{"formula": "one H atom on a free-standing h-BN sheet, one layer thick, with a 21.8° tilt boundary of pentagonal and heptagonal rings containing B–B bonds", "case": "faces of the relaxed defect differ, and one is labelled the upper face", "xc": "HSE06-D3(BJ) on r²SCAN+rVV10 geometries", "remark": "r2SCAN+rVV10 missed the one such barrier measured; the atom probably desorbs more easily than it passes; partly strain, at r2SCAN+rVV10's lattice constant", "barrier to pass through the sheet from where it lands (from above) [eV]": 1.69, "barrier to pass through the sheet from where it lands (from below) [eV]": 1.35}
{"formula": "elementary step CHCCHCHC* + * → CCHCHC* + CH* on Pt(111)", "xc": "harmonic transition-state theory on optB88-vdW//rev-vdW-DF2", "remark": "the same calculation in rev-vdW-DF2 missed its lab check on barriers; the saddle has no imaginary mode on a rigid slab", "log10 of the forward rate constant in s⁻¹ (200 °C)": -1.3, "log10 of the forward rate constant in s⁻¹ (300 °C)": 1.2, "log10 of the forward rate constant in s⁻¹ (400 °C)": 3.0, "log10 of the backward rate constant in s⁻¹ (300 °C, per site at unit coverages)": -0.3}
{"formula": "cobalt monosilicide (CoSi)", "sg": "P2_13", "case": "free-standing 1.75 nm thick (100) film, 32 atomic planes, top and bottom both Co/Si-terminated, each 0.87 Å from the next Co/Si layer inward as cut, ordered overlayer of 5.2 O adatoms per nm² on the upper surface", "xc": "RPBE on rescaled r²SCAN geometries", "remark": "not checked against measurements", "adsorption energy per O atom (against ½ O2, negative if bound, without zero-point energy) [eV]": -2.37}
{"formula": "vanadium trialuminide (Al3V)", "sg": "I4/mmm", "case": "antisite disorder, D022 structure, Bragg-Williams order parameter 0.75 (1 = perfect order, 0 = random), initialized ferromagnetically", "xc": "DFT (PBEsol)", "root-mean-square displacement of the atoms from their lattice sites [Å]": 0.08, "largest principal strain against the perfect crystal at equal volume (in any cell, uncertain by up to 2 points) [%]": 2.5}
{"formula": "thermal ALD TiSi2 from Ti(C6H6)2 + SiH4 + H2 (in that order) on Si/Ti-terminated C54-TiSi2(131), a < b < c convention", "case": "doses: 10 Pa for 2 s then 100 Pa for 10 s then 100 Pa for 10 s, with 5 s purges", "xc": "a mean-field microkinetic model on optB88-vdW//rev-vdW-DF2 (worse than guessing on published processes)", "remark": "this model missed its lab check; the model has no sink for the precursor's carbon, so any that stays limits growth; saturation is unsure, as dense layers rebuild the surface; no growth of TiSi2, with solid SiC favoured; that may be false, as this functional puts deposition too far uphill; the lack of growth may be false, as a ligand can't leave in the model", "net Si growth per cycle (100 °C) [atoms/nm²]": 0.00, "net Ti growth per cycle (100 °C) [atoms/nm²]": 0.00}
{"formula": "zinc-blende gallium phosphide", "sg": "F-43m", "case": "zinc–zinc defect pair (Zn(Ga)–Zn(Ga)), charge -1, spin 1/2, about C2v symmetry, nucleus: Ga with 4 P at 2.34 to 2.37 Å, 4.5 Å from the atom with the most spin, mean of 4 alike", "xc": "HSE06 hybrid DFT", "remark": "probably depends on the cell's size; the isotropic part lacks core polarization", "principal ⁶⁹Ga hyperfine value (smallest in size) [MHz]": -18.4, "principal ⁶⁹Ga hyperfine value (middle in size) [MHz]": -19.3, "principal ⁶⁹Ga hyperfine value (largest in size) [MHz]": -20.4}
{"formula": "amorphous In-Ga-O with In:Ga = 2:1", "case": "O atom (neighbours In at 2.17 Å (which has 5 O), In at 2.18 Å (6 O), In at 2.18 Å (5 O), In at 2.29 Å (6 O)), quenched sample no. 7, free of defects, convolved with a 1 eV broadening function, energies calibrated on the observed peak of ZnO", "xc": "LAK with a full core hole on r²SCAN geometries", "remark": "such values missed their lab check; a learned potential made the glass", "onset of the O K-edge absorption (where the cross-section reaches 0.25 Mb) [eV]": 531.73, "centroid of the O K-edge absorption (over 528 to 548 eV) [eV]": 538.01, "peak energy of the O K-edge absorption (1st of 2 peaks) [eV]": 533.4, "peak energy of the O K-edge absorption (2nd of 2 peaks) [eV]": 537.5}
{"formula": "RuF5 adsorbed on Al-terminated RuAl(100) precovered with 5.6 CH3 per nm²", "case": "1.07 nm² cell", "xc": "rev-vdW-DF2", "remark": "the layer rearranges into a higher form than its reference, and a lower one may exist", "shortest bond from adsorbate Ru to surface Al [Å]": 2.69, "shortest bond from adsorbate Ru to surface Ru [Å]": 3.04, "shortest bond from adsorbate F to surface Al [Å]": 1.77, "longest Ru-F bond length within the adsorbate [Å]": 2.11}
{"formula": "Sc(Me-amd)3 adsorbed on Al/Sc-terminated Al3Sc(111) precovered with 2.5 CH3CH(CH2)CH3 per nm²", "case": "2.03 nm² cell, Me-amd: N,N'-dimethylacetamidinate", "xc": "optB88-vdW//rev-vdW-DF2", "remark": "the same calculation in rev-vdW-DF2 missed its lab check on clean surfaces", "adsorption energy (negative if bound) [eV]": -2.28, "change in adsorption energy from the clean surface (positive if weaker) [eV]": 0.50}
{"formula": "reaction Hf(CH3O)(MeCp)(CH3)* → Hf(MeCp)(CH3)* + CH3O* on Hf/N-terminated HfN(100)", "xc": "optB88-vdW//rev-vdW-DF2", "remark": "this method puts whole depositions too far uphill", "reaction energy (each species adsorbed separately) [eV]": 0.48}
{"formula": "α-quartz SiO2", "sg": "P3221", "case": "Ge on Si's site next to Mg on Si's site, charge -1, spin 1/2, about C1 symmetry, nucleus: Si with 4 O at 1.61 to 1.62 Å, 5.78 Å from the atom with the most spin", "xc": "PBEsol on HSE06 geometries", "remark": "HSE06, which gave the structure, may spread the hole too far; the isotropic part lacks core polarization", "isotropic ²⁹Si hyperfine coupling a [MHz]": 1.25, "axial ²⁹Si hyperfine coupling b (A∥ = a + 2b) [MHz]": -0.25}
{"formula": "zirconium nitride (ZrN)", "sg": "Fm-3m", "case": "He trapped at a vacancy of Zr", "xc": "r²SCAN+rVV10 on rescaled r²SCAN geometries", "remark": "not checked against measurements", "log10 of the vacancies per host atom needed to trap half of the He (100 °C)": -46.5, "log10 of the vacancies per host atom needed to trap half of the He (400 °C)": -26.0, "log10 of the vacancies per host atom needed to trap half of the He (800 °C)": -16.5}
{"formula": "monoclinic ZrO2", "sg": "P21/c", "case": "F on O's site next to Y on Zr's site, charge -1, spin 1/2, on the O site with 3 Zr at a mean 2.09 Å, about C1 symmetry, nucleus: Zr with 7 O at 2.05 to 2.29 Å, 5.71 Å from the atom with the most spin", "xc": "PBEsol on HSE06 geometries", "remark": "not checked against measurements", "quadrupole coupling eQVzz/h of ⁹¹Zr [MHz]": -24.2}
{"formula": "amorphous SiO2 with an amorphous Hf0.5Zr0.5O2 overlayer", "case": "interstitial H (charge +2; spin moment 1 μB; 5.0 Å into the amorphous Hf0.5Zr0.5O2 from the interface; nearest its centre are H at 0.0 Å, O at 1.0 Å and O at 2.1 Å) in a stack", "xc": "PBEsol on HSE06 geometries", "remark": "atoms' shifts narrowly missed their lab check; one small model of the interface", "initial-state O 1s binding-energy shift caused by the defect (one atom 3.3 Å from the defect's centre) [eV]": 0.24, "initial-state Hf 4f binding-energy shift caused by the defect (one atom 3.3 Å from the defect's centre) [eV]": 0.32, "initial-state O 1s binding-energy shift caused by the defect (one atom 3.4 Å from the defect's centre) [eV]": 0.31, "initial-state Hf 4f binding-energy shift caused by the defect (one atom 3.5 Å from the defect's centre) [eV]": 0.19}
{"formula": "the aqueous cleavage of the Si-N bond of SiF3-NHSiH3 (a cluster model of silicon nitride) by OH⁻", "case": "2 further explicit waters, etchant at 1 mol/L, associative path", "xc": "LC-ωPBE-D3(BJ)/SMD//B3LYP-D4", "remark": "this method missed its lab check; ωB97M-V's Si-N barriers are far below those from measured etch rates", "Gibbs energy barrier at 25 °C (largest rise from the reactants or any minimum reached first) [kJ/mol]": 57.9, "log10 of the Eyring rate per bond in s⁻¹ (25 °C, 1 mol/L of etchant)": 2.7}
{"formula": "amorphous In-Ga-O with In:Ga = 1:5", "case": "Ga atom (neighbours O at 1.81, 1.84, 1.85 and 1.87 Å; nearest metal Ga at 3.01 Å; 4.33 Å from the defect) at an O vacancy with one H 2.8 Å away (charge 0; as H on metal; the missing O was bonded to 1 In and 2 Ga; the metals nearest to the vacant site are Ga at 2.1 Å, In at 2.2 Å, Ga at 2.6 Å, In at 2.8 Å and Ga at 3.2 Å)", "xc": "HSE06 on r²SCAN geometries", "remark": "not checked against measurements; a learned potential made the glass; this method's Ga and In couplings were 30 to 70% too small in two measured radicals; the isotropic part lacks core polarization; this form is never the stable one in HSE06", "isotropic ⁶⁹Ga hyperfine coupling [MHz]": 49.8, "principal ⁶⁹Ga hyperfine value (smallest in size) [MHz]": 47.8, "principal ⁶⁹Ga hyperfine value (middle in size) [MHz]": 48.1, "principal ⁶⁹Ga hyperfine value (largest in size) [MHz]": 53.4}
{"formula": "cubic zinc telluride", "case": "zinc-site antimony (Sb(Zn)), total magnetization (μB): 0 for q = +1, 1 for q = 0", "xc": "HISS", "remark": "such values missed their lab check", "vertical emission energy if radiative (electron capture at charge +1) [eV]": 0.35, "vertical photoionization energy (electron release from charge 0) [eV]": 1.87, "vertical emission energy if radiative (hole capture at charge 0) [eV]": 0.76, "vertical photoionization energy (hole release from charge +1) [eV]": 2.28}
{"formula": "bare CoSi2(111) slab whose topmost trilayer is Si–Co–Si", "case": "Cl atom (bonded to W; Cl-W 2.30 Å) of intact adsorbed WCl5, at a coverage of 0.91/nm²", "xc": "r²SCAN ΔSCF on r²SCAN+rVV10 geometries", "remark": "its lab check passed, but had no case like this; may be in another magnetic state; at best metastable, as a reacted form is lower", "core-level Cl 2p3/2 binding energy (from the Fermi level, calibrated to one measured line) [eV]": 197.65}
{"formula": "Hf_Si defect near the polar-face SiO2/4H-SiC interface", "case": "2.5 Å into the amorphous SiO2 from interface 2, the C face, (000-1), of 4H-SiC against SiO2, at a site bonded to 1 C + 3 O", "xc": "HISS", "remark": "one site in one model; shallow levels aren't counted; includes a wider rearrangement of the stack; its rebonding leaves an atom further out short of a bond", "stable charge with the Fermi level at the VBM of 4H-SiC [e]": 2, "stable charge with the Fermi level at the CBM of 4H-SiC [e]": -2}
{"formula": "aqueous cleavage of the B-O bond of [BF3-OSiH3]⁻ (a cluster model of borosilicate glass) by water (helped by H3PO4)", "case": "direct mechanism with no adduct intermediate, 3 additional explicit waters, etchant concentration 1 mol/L", "xc": "ωB97M-V/SMD//B3LYP-D4", "remark": "this method missed its lab check", "electronic energy of the reactant complex relative to the separated reactants [kJ/mol]": -43.8, "electronic energy of the transition state relative to the separated reactants (B-O forms, B-O breaks and H transfer) [kJ/mol]": 71.4, "electronic energy of the product complex relative to the separated reactants [kJ/mol]": -36.2}
{"formula": "Ti(OiPr)4 adsorbed on fluorinated rutile TiO2(110), with 5.2 terminal F and 5.2 bridging F per nm²", "case": "coverage 0.65 per nm², reacted: split into TiC9H21O3 (on F) and C3H7O (on Ti), 1 Ti-O bond opened", "xc": "rev-vdW-DF2//r²SCAN+rVV10", "remark": "not checked against measurements; depends on the slab's thickness; the surface is metastable, as it has a lower form; other products may be lower", "reactive adsorption energy from the gas (negative if exothermic) [eV]": -1.46}
{"formula": "Si2Cl6* → 2 SiCl3* on mixed Ni/Si-terminated NiSi(111) with 1.7 CH2CHCH2/nm² preadsorbed", "case": "1.16 nm² surface supercell", "xc": "RPBE//rev-vdW-DF2", "remark": "the layer rearranges into a higher form than its reference, and a lower one may exist; DFT didn't follow the whole path", "energy of the transition state relative to the gas-phase reactant [eV]": 2.61}
{"formula": "Sc/Mo co-doped tetragonal HfO2 (P42/nmc) with 12.5% Sc and 6.25% Mo on the cation sites", "case": "zero external stress, random alloy modelled by one Hf26Sc4Mo2O64 SQS", "xc": "r²SCAN+rVV10", "remark": "not checked against measurements; the tetragonal cell is distorted, and is tetragonal only on average", "Hill bulk modulus [GPa]": 216, "Hill shear modulus [GPa]": 73}
{"formula": "Ru(10-10) with 1.1 F per nm² on its terrace", "case": "etch step *Ru + *F → RuF(g) (the Ru is an adatom, and takes F from the terrace), 0.92 nm² cell", "xc": "transition-state theory on RPBE//r²SCAN+rVV10", "remark": "not checked against measurements; its electronic state is in doubt; r2SCAN+rVV10's magnetism here may be an artefact; the products lie above the transition state; the saddle may be that of another motion", "log10 of the rate constant of crossing the barrier in s⁻¹ (25 °C)": 10.5, "log10 of the rate constant of crossing the barrier in s⁻¹ (250 °C)": 11.4, "log10 of the rate constant of crossing the barrier in s⁻¹ (600 °C)": 11.9}